Crystal & Symmetry & System & Theory & Remark & Result \\
\hline
hexagonal WSSe & P-6m2, hexagonal & - & optB88-vdW & doubtful: it includes the strain energy of another functional's geometry & total energy with respect to the P3m1-ordered phase 2.275 meV atom⁻¹ \\
rhombohedral Ru4GeSi3 & R3, rhombohedral & +1.5% equibiaxial strain in (0001) & PET-OMat-S (machine-learned potential) & - & cell volume per atom 14 Å3/atom \\
rhombohedral LaYAl2O6 & R32, rhombohedral & - & DFT (PBE) & doubtful & hole effective mass (harmonic mean over directions) 1.023 mₑ \\
trigonal Sn2SSe3 & P-3m1, trigonal & -1% strain applied along the [1-100] axis & MACE-MPA-0+D3(BJ) (machine-learned potential) & - & E_strained − E_unstrained 0.660 meV atom⁻¹; uniaxial stress σ (positive in tension) -0.852 GPa \\
hexagonal TiCd2 & P6_3/mmc, hexagonal & - & DFT (PBEsol) & - & electronic density of states near the Fermi level (within about 0.4 eV) 0.767 states/eV per atom; spin polarization around the Fermi energy -5.22 %; maximum site-projected spin moment 1.178 μB \\
trigonal InAsO4 (indium(III) arsenate) & P3_121, trigonal & - & DFT (PBEsol) & - & a 5.056 Å; cell length c 12.15 Å; crystal density 4.699 g/cm3; mean nearest-neighbour distance 1.774 Å; shortest bond length from O to its first coordination sphere 1.720 Å; longest O bond length in the first coordination shell 1.720 Å \\
rhombohedral PbAs2S2Te2 & R-3m, rhombohedral & - & DFT (LDA) & - & ΔE_f -0.2 eV atom⁻¹ \\
wurtzite SiGe & - & -1.5% strain applied along the [1-100] axis & PW91 & - & lowest q = 0 optical phonon frequency ν_opt (minus sign if imaginary) 70.12 cm^-1 \\